DFT results

The reaction N-H* + MoO2Cl2 → N-MoO2Cl* + HCl at a full inhibitor layer of benzoic acid (bound by PhCOOH + NH2* → C7H5O2* + NH3; 4.3 per nm²) on amorphous Si3N4 with 4.3 NH2 and 4.3 NH per nm² (1.16 nm² cell, gas at 10 Pa) was studied in transition-state theory on r2SCAN+rVV10 (remark: not checked against measurements; an unconfirmed saddle; its edge-sharing tetrahedra may be unusually reactive; one patch of a glass that a learned potential made; the slab has a lower form; with estimated vibrations), where its Arrhenius activation energy referenced to the adsorbed state at 400 °C equals 2.31 eV, its log10(A / s⁻¹) for the reaction from the adsorbed state at 400 °C equals 12.4, its log10 of the forward rate constant from the adsorbed state (s⁻¹) at 400 °C equals -5.0 and its log10 of the reactive sticking coefficient at 400 °C equals -19.3.
H_i in amorphous InGaZnO₄ generated with a cooling rate of 3 K/ps (sample #8 (168 atoms), Fermi level at the CBM, relative to ½H₂) was studied in HSE06 (remark: a learned potential made the glass; the activation energy is too high, to judge by measurements), where its formation plus migration energy for long-range diffusion, from the lowest-energy site, charge state +1 equals 0.29 eV.
nitrogen in-diffusion at Ir(100) (nitrogen coverage 1.7 nm⁻², from the most favorable site on the surface to the most favorable one at most 2.15 Å beneath it) was studied in BEEF-vdW on rescaled rev-vdW-DF2 geometries (remark: the real surface reconstructs, unlike this one), where its overall activation energy (no ZPE) equals 2.37 eV.
Within rev-vdW-DF2, Ti(CH3CH(CH3)O)3(CH3C(CH3)O) adsorbed on Si/Ti-terminated C54-TiSi2(131) (axes a < b < c) is found to have a longest carbon-oxygen bond length in the adsorbate of 1.48 angstrom.
Within r2SCAN+rVV10, Ta(NMe2)5 adsorbed on bare AlN(10-10) (coverage 0.59 per nm², reacted: split into TaC8H24N4 (on Al and N) and C2H6N (on Al), 1 Ta-N bond opened) (remark: not checked against measurements; other products may be lower) is found to have a reactive adsorption energy relative to the gas-phase molecule (negative = exothermic) of -5.15 eV.
Within r2SCAN+rVV10, the (101) face of α-cristobalite (SiO₂) bearing 4.9 single silanol groups per square nanometer (cell footprint 1.63 nm²) is found to have a HOMO level of the slab relative to vacuum of -8.31 eV and a LUMO energy of the slab relative to the vacuum level of -1.59 eV.
Within rev-vdW-DF2, scission of surface-bound CHCHCH into surface-bound C₂H₂ and CH on the Al/Ir termination of IrAl(110) (remark: a much lower path may exist) is found to have a carbon–carbon distance in the transition structure (bond being broken) of 2.13 angstrom, a transition-state imaginary-mode wavenumber with immobile slab atoms, sign dropped of 145 cm⁻¹, a q_ads(TS), net Bader charge of -1.17 e and a ZPE correction to the forward barrier of -0.10 eV.
Within HSE06//r2SCAN+rVV10, the reaction O(surface) + F2(g) → 2 F(surface) + 1/2 O2(g) on F-substituted rutile TiO₂(110) (initially bare, 7.8 O/nm² replaced, 2 F per O) (simulation cell with a 1.15 nm² cross-section parallel to the surface) (remark: not checked against measurements; a rebuilt layer, which a real surface needn't reach; sensitive to the slab's thickness) is found to have an integral reaction energy at this coverage, averaged from zero coverage of -4.38 eV.